Simulation summary

At the r2SCAN level, Ba3BPO3 [P63/mmc] shows a mean electronic relative permittivity of 4.694 and a long-wavelength refractive index (mean over directions) of 2.167.
At the r2SCAN level, La2YLuO6 [P-6m2] shows a mean electronic relative permittivity of 3.404, a long-wavelength refractive index (mean over directions) of 1.845 and a birefringence (extraordinary less ordinary index) of 0.231.
According to r2SCAN+D3(BJ)-ATM, Ag4Cl3Br [Pm-3m] has a mean electronic relative permittivity of 4.742, a long-wavelength refractive index (mean over directions) of 2.178 and a birefringence (extraordinary less ordinary index) of 0.000.
At the r2SCAN level, HfTiRuPtSb2 [Cc] (+2.4% uniaxial strain along [010], other dimensions held) (remark: doubtful) shows a mean electronic relative permittivity of 17.13 and a long-wavelength refractive index (mean over directions) of 4.139.
According to PBEsol, MgCdSeTe [R3m] (remark: doubtful) has a mean electronic relative permittivity of 6.672, a mean lattice thermal conductivity at 300 K of 5.993 W/(m K), a lattice thermal conductivity across the c axis at 300 K of 6.463 W/(m K), a lattice thermal conductivity along the c axis at 300 K of 5.054 W/(m K), a mean lattice thermal conductivity at 300 K with a single isotope of each element of 6.147 W/(m K) and a long-wavelength refractive index (mean over directions) of 2.583.
According to r2SCAN, VNbO5 [P4/nmm] has a mean electronic relative permittivity of 4.717 and a long-wavelength refractive index (mean over directions) of 2.172.
At the r2SCAN level, Al4HfTiO10 [Amm2] shows a mean electronic relative permittivity of 3.587 and a long-wavelength refractive index (mean over directions) of 1.894.
According to PBEsol, InAl2P2As [Imm2] (remark: doubtful) has a mean electronic relative permittivity of 9.683, a mean lattice thermal conductivity at 300 K of 23.72 W/(m K), a mean lattice thermal conductivity at 300 K with a single isotope of each element of 23.75 W/(m K) and a long-wavelength refractive index (mean over directions) of 3.112.
According to r2SCAN, Na2LaBiTe2S2 [P2/m] has a mean electronic relative permittivity of 7.244 and a long-wavelength refractive index (mean over directions) of 2.692.
At the PBEsol level, Zn2STe [I-42d] shows a mean electronic relative permittivity of 7.759, a long-wavelength refractive index (mean over directions) of 2.786 and a birefringence (extraordinary less ordinary index) of 0.026.
At the PBEsol level, Ba2ZnTeO6 [Fm-3m] (remark: doubtful) shows a mean electronic relative permittivity of 4.954 and a long-wavelength refractive index (mean over directions) of 2.226.
At the PBEsol+D3(BJ)-ATM level, KNaYScTe4 [P2/m] (remark: doubtful) shows a mean electronic relative permittivity of 8.479 and a long-wavelength refractive index (mean over directions) of 2.912.
According to PBEsol, HgBe3S3Se [R3m] (+2% axial strain along [11-20] at fixed cross-section) (remark: doubtful) has a mean electronic relative permittivity of 6.560 and a long-wavelength refractive index (mean over directions) of 2.561.
At the PBEsol level, Al4Sn2TeS [I-4] (remark: doubtful) shows a mean electronic relative permittivity of 14.03 and a long-wavelength refractive index (mean over directions) of 3.745.
According to PBEsol, Tl2SBr5Cl [I4mm] has a mean electronic relative permittivity of 6.842 and a long-wavelength refractive index (mean over directions) of 2.616.
According to N12, K2TaNbO6 [Imm2] (ε_biax = +2% in the (010) plane) has a mean electronic relative permittivity of 4.864 and a long-wavelength refractive index (mean over directions) of 2.205. Measurements on KTa0.5Nb0.5O3 (alloy) find a refractive index of 2.275 (film, at 488 nm).
According to LDA, Al2In2P3Sb [Pmm2] (remark: doubtful) has a mean electronic relative permittivity of 10.92 and a long-wavelength refractive index (mean over directions) of 3.304.
According to PBEsol, MgCd2Zn3Se6 [Pmm2] (remark: doubtful) has a mean electronic relative permittivity of 7.069, a mean lattice thermal conductivity at 300 K of 5.300 W/(m K), a mean lattice thermal conductivity at 300 K with a single isotope of each element of 5.435 W/(m K) and a long-wavelength refractive index (mean over directions) of 2.659.
According to GAM, Ba2InO3Br [P4/nmm] has a mean electronic relative permittivity of 4.130 and a long-wavelength refractive index (mean over directions) of 2.032.
According to r2SCAN+D3(BJ)-ATM, Ge3Ga3Sb3SeS2 [P31m] (remark: doubtful) has a mean electronic relative permittivity of 9.914 and a long-wavelength refractive index (mean over directions) of 3.149.
At the PBEsol level, Mg2ZnAsClI2 [Pm] shows a mean electronic relative permittivity of 4.814 and a long-wavelength refractive index (mean over directions) of 2.194.
At the PBEsol level, VNO [P21/c] (remark: doubtful) shows a mean electronic relative permittivity of 19.11, a mean lattice thermal conductivity at 300 K of 22.84 W/(m K), a mean lattice thermal conductivity at 300 K with a single isotope of each element of 22.86 W/(m K) and a long-wavelength refractive index (mean over directions) of 4.371.
At the PBEsol level, CsAgH2I4 [I422] (in the unit cell of CsKH2I4) (remark: doubtful) shows a mean electronic relative permittivity of 4.786 and a long-wavelength refractive index (mean over directions) of 2.188.
At the PBEsol level, LiTiNO [Pmmn] (remark: doubtful) shows a mean electronic relative permittivity of 8.904 and a long-wavelength refractive index (mean over directions) of 2.984.